DFT results

| crystal | symmetry | method | calculated energy gap [eV] |
|---|---|---|---|
| inverse spinel magnesium orthostannate | Imma | DFT-PBE | 2.5 |
| ordered Sn0.25Si0.75 | C2/m | HSE06@PBE | 0.8 |